DFT-LDA gives HFeO₂ in P1̄, triclinic a conduction-band effective mass of 4.59 m_e.

optB88-vdW gives Zn₆SSe₅ in Cm, monoclinic a conduction-band effective mass of 0.10 m_e.

r2SCAN meta-GGA predicts that K₂BiAsSnS₆ in P3, trigonal ((0001)-plane biaxial strain: +3%, cell clamped out of plane) has a conduction-band effective mass of 0.69 m_e.

PW91 gives Ga3AlIn2N6 in P31m (-1.5% uniaxial strain along [1-100]) a conduction-band effective mass of 0.15 m_e.

r2SCAN meta-GGA predicts that a sheet of ordered InTe₀.₂₅Se₀.₅S₀.₂₅ has a conduction-band effective mass of 0.24 m_e.

r2SCAN meta-GGA predicts that Al₂BP₃ in P3m1, trigonal (in the Ga₂BP₃ lattice) has a conduction-band effective mass of 0.35 m_e.

r2SCAN meta-GGA gives ordered GeS₀.₅Te₀.₅ in Cm, monoclinic ((001) biaxial strain, ε = -1%) a conduction-band effective mass of 0.24 m_e.

DFT (PBE) predicts that TiSiO₄ in P2, monoclinic (remark: doubtful) has a conduction-band effective mass of 5.60 m_e.

DFT (PBE) predicts that CdPtCl₆ in R3̄, rhombohedral has a conduction-band effective mass of 1.23 m_e.

DFT (PBE) predicts that AlN (-4.5% [112̄0] uniaxial strain) has a conduction-band effective mass of 0.30 m_e.

WC gives ordered Rb₀.₈Li₀.₂F in R3̄m, rhombohedral a conduction-band effective mass of 0.49 m_e.

r2SCAN meta-GGA predicts that Ba₂SrTi₃O₉ in Cmmm, orthorhombic has a conduction-band effective mass of 0.63 m_e.

PBE+D3(BJ) gives Sn4Se5S3 in Cm (+4.5% uniaxial strain along [001]) (remark: doubtful) a conduction-band effective mass of 0.44 m_e.

DFT (PBE) predicts that tetragonal perovskite SrZrO₃ (+0.8% [001] uniaxial strain) has a conduction-band effective mass of 0.70 m_e.

DFT (PBEsol) gives Mg3Zn2O5 in C2/m a conduction-band effective mass of 0.28 m_e.

DFT (PBE) gives InGa3O6 in Cm (+4.5% biaxial strain in the (001) plane) a conduction-band effective mass of 0.18 m_e.